First-principles data

| Compound | Space group | Functional | Result | observed |
|---|---|---|---|---|
| As12 Sn3 Sr14 | R3 | r2SCAN+rVV10 | mass density 4.85 g/cm^3; signed distance to the hull of all other phases (positive above) -23 meV per atom; atomization energy per atom 3.80 eV/atom | - |
| DyPd8P2 | C2/m | r2SCAN | mass density 10.24 g/cm^3; signed distance to the hull of all other phases (positive above) 45 meV per atom; density of states at the Fermi level 0.40 per eV per atom | - |
| K2 O8 S2 Sr1 | R$\bar{3}$m | r2SCAN | mass density 3.33 g/cm^3; signed distance to the hull of all other phases (positive above) -11 meV per atom; atomization energy per atom 4.68 eV/atom | density 3.2 g/cm³ (kalistrontite) |
| Be4 Na1 Pt5 | P4/mmm | r2SCAN | mass density 13.60 g/cm^3; signed distance to the hull of all other phases (positive above) 1 meV per atom; atomization energy per atom 5.15 eV/atom; density of states at the Fermi level 0.21 per eV per atom | - |
| Ni1 O4 S1 | Cmcm | r2SCAN+U | mass density 4.00 g/cm^3; signed distance to the hull of all other phases (positive above) -102 meV per atom | density 4.01 g/cm³ (orthorhombic (I), X-ray density, X-ray diffraction) |
| Ag4HfTe4 | I-42m | r2SCAN | mass density 6.80 g/cm^3; atomization energy per atom 3.36 eV/atom | - |
| Y2CuGaGe2 | Pmm2 | r2SCAN | mass density 6.33 g/cm^3; signed distance to the hull of all other phases (positive above) -4 meV per atom; atomization energy per atom 4.56 eV/atom; density of states at the Fermi level 0.38 per eV per atom | - |
| O8 Sn1 Ti3 | P2 | r2SCAN | mass density 5.07 g/cm^3; signed distance to the hull of all other phases (positive above) 23 meV per atom; atomization energy per atom 6.28 eV/atom | - |
| Rb2SnO3 | Cmcm | r2SCAN+rVV10 | mass density 4.98 g/cm^3; signed distance to the hull of all other phases (positive above) -42 meV per atom; atomization energy per atom 4.10 eV/atom | - |
| Mg4 O5 V1 | C2/m | r2SCAN | mass density 4.02 g/cm^3; signed distance to the hull of all other phases (positive above) 14 meV per atom; atomization energy per atom 5.39 eV/atom | - |
| chalcopyrite TlAgSe$_{2}$ | I$\bar{4}$2d | r2SCAN+rVV10 | mass density 6.80 g/cm^3; signed distance to the hull of all other phases (positive above) 25 meV per atom; atomization energy per atom 2.95 eV/atom; density of states at the Fermi level 0.01 per eV per atom | - |
| Ir1 Rb1 Si1 | P4/nmm | optB86b-vdW | mass density 6.77 g/cm^3; signed distance to the hull of all other phases (positive above) 51 meV per atom; density of states at the Fermi level 0.15 per eV per atom | - |